DFT results

1. TaNbCN (space group P3m1): PBEsol softest optical mode frequency at q = 0 (negative if unstable) 158.2 1/cm
2. Ba3Au2Zn2P4 (space group P-3m1), neutral P_Au center, periodic cell with 33 atoms: HSE06 electronic density of states near the Fermi level (within about 0.4 eV) 0.113 states/eV per atom
3. Ti6PdSn (space group Pm-3), Zr substituting for Ti, 1 in 24: SG4 electronic density of states near the Fermi level (within about 0.4 eV) 1.250 states/eV per atom
4. CaMgGa2 (space group P4/mmm), Ag_Mg center, 1 in every 8 substituted: PET-MAD-S 1.6 (machine-learned potential) energy of substitution 0.4 eV
5. Ag3GaBi3S8 (space group R-3m), neutral Ga interstitial, 30-atom cell, from the pure elements: r2SCAN+D3(BJ)-ATM (remark: doubtful: it includes the strain energy of another functional's geometry) formation energy E_f -1.1 eV
6. Cd4Sn2SeS7 (space group Pm): r2SCANh (remark: doubtful: it includes the strain energy of another functional's geometry) excess enthalpy over a mechanical mixture of I-42m Cd2SnSe4 and I-42m Cd2SnS4 1.459 meV atom⁻¹
7. Zr5Ru (space group C2/m), Hf_Zr center (13-fold site), 1 in every 30 substituted: PBEsol electronic density of states near the Fermi level (within about 0.4 eV) 1.149 states/eV per atom
8. ZrNb3V8 (space group P3m1), neutral v_Nb center (next to 3 Nb, 12 V and 1 Zr), periodic cell with 36 atoms: HSE06 electronic density of states near the Fermi level (within about 0.4 eV) 0.852 states/eV per atom